Calculated properties

splitting of chemisorbed SiF3 into adsorbed SiF2 and a fluorine adatom on Si-terminated Mo3Si(110) was studied in harmonic transition-state theory on rev-vdW-DF2 (remark: this method missed its lab check on barriers), where its log10 of the forward rate constant in s⁻¹ (200 °C) equals 8.0, its log10 of the forward rate constant in s⁻¹ (300 °C) equals 8.8, its log10 of the forward rate constant in s⁻¹ (400 °C) equals 9.4 and its log10 of the backward rate constant in s⁻¹ (300 °C, per site at unit coverages) equals 11.7.
Within HSE06-D3(BJ)//r2SCAN+rVV10, the reaction O-H* + SiMe3(NHSiMe3) → O-SiMe2(NHSiMe3)* + CH4 (first ligand exchange) on OH-functionalized amorphous SiO2 (4.1 groups/nm²) (computational cell spanning 1.45 nm^2) (remark: r2SCAN+rVV10 missed its lab check on barriers; one patch of a glass that a learned potential made) is found to have an activation barrier (from the adsorbed state) of 1.63 eV, a transition-state energy (relative to the separated reactants) of 0.32 eV, a reverse barrier (from the adsorbed products) of 2.50 eV and an overall barrier (largest rise from any state to a later one, desorption included) of 1.63 eV.
An I atom (bonded to Si, and to Ga of the surface) of intact adsorbed SiH2I2 on InGaZnO4 (amorphous, bare surface) (surface coverage 0.86 nm⁻²) was studied in r2SCAN+rVV10 (remark: one small patch, and a learned potential made the glass; at best metastable, as a reacted form is lower), where its bond length I-Si equals 2.68 Å, its bond length I-Ga (to the surface) equals 2.87 Å and its height above the adsorbate-free surface's top heavy atom equals -0.3 Å.
Within r2SCAN+rVV10, ZnEt2 adsorbed on hydroxylated α-Al2O3(0001), with 15.3 bridging OH per nm² (intact molecule, surface coverage 0.73 nm^-2) is found to have a shortest bond from adsorbate Zn to surface O of 2.16 Å and a largest change in Zn-C bond length on adsorption of 0.065 Å.
B3 (zinc blende) GaN substitutionally doped with 4.17 cation% Zn and 4.17 anion% O (unstressed, disorder represented by a single Ga46Zn2N46O2 quasirandom cell) was studied in HSE06 on r2SCAN+rVV10 geometries (remark: this method missed its lab check), where its calculated band gap (counting any defect levels) equals 2.89 eV.
the Ir(CH2CHCH2)(CO)2 adsorbate on Ir(211) was studied in rev-vdW-DF2, where its net Bader charge on the adsorbate equals -0.16 e, its work function change on adsorption (one adsorbate per 1.09 nm²) equals -0.12 eV and its highest harmonic wavenumber of the adsorbate equals 3009 cm-1.
The reaction [CH3O]* + Hf(NMe2)4 → NMe2* + [CH3O]Hf(NMe2)3 (Hf(NMe2)4 = tetrakis(dimethylamido)hafnium) at a full inhibitor layer of trimethoxy(propyl)silane (bound by Si(nPr)(OMe)3 → SiC5H13O2* + CH3O*; 1.7 per nm²) on TiN(100) (clean surface) (surface cell area 1.78 nm², p = 10 Pa) was studied in transition-state theory on r2SCAN+rVV10 (remark: not checked against measurements; an unconfirmed saddle; with estimated vibrations), where its log10 of the reaction probability per collision (250 °C) equals -14.4.
Al(CH3)I* → AlI* + CH3* on Al-terminated θ-CuAl2(001) was studied in harmonic transition-state theory on RPBE//rev-vdW-DF2, where its log10 of the forward rate constant in s⁻¹ (200 °C) equals 3.9, its log10 of the forward rate constant in s⁻¹ (300 °C) equals 5.3, its log10 of the forward rate constant in s⁻¹ (400 °C) equals 6.2 and its log10 of the backward rate constant in s⁻¹ (300 °C, per site at unit coverages) equals 7.2.
Within CCSD(T)//ωB97X-D3(BJ), the Sb⁺ + I⁻ ion-pair channel in gas-phase electron–SbI collisions (remark: not checked against measurements; an atom's spin-orbit lowering may be too small) is found to have a thermochemical threshold energy at 0 K of 7.67 eV.
C on S's site beside a vacancy of S in the same plane in free-standing monolayer 2H-MoS2 was studied in r2SCAN+rVV10, where its most stable charge with Fermi level in mid gap equals 0.00 e.
Within r2SCAN+rVV10, an MFM capacitor at 0 V (ferroelectric: tetragonal P4mm BaTiO3 (001), both electrodes: Fe (001)) (BaO-terminated film of 17 cation planes, bcc Fe electrodes coherently strained to the film, sharp interfaces, monodomain) (remark: not checked against measurements; sensitive to the k-mesh; carriers spilled into the film in r2SCAN+rVV10, so barriers and fields reflect a pinned band edge, not the interface) is found to have an electric displacement field in the film's middle of 24.6 μC/cm².
Within r2SCAN ΔSCF on r2SCAN+rVV10 geometries, a Cl atom (bonded to Mo, and to 2 Cu of the surface; one of 2 alike) of intact adsorbed MoOCl4 on bare Cu(111) (coverage 1.14 per nm²) (remark: not checked against measurements; at best metastable, as a reacted form is lower) is found to have a core-level Cl 2p3/2 binding-energy shift (relative to Cl bonded to Mo in gaseous MoOCl4, after adding the adsorbate-free surface's work function) of -2.18 eV, an initial-state part of the Cl 2p3/2 shift (relative to Cl bonded to Mo in gaseous MoOCl4, after adding the adsorbate-free surface's work function) of 0.17 eV and a final-state (screening) part of the Cl 2p3/2 shift (relative to Cl bonded to Mo in gaseous MoOCl4, after adding the adsorbate-free surface's work function) of -2.35 eV.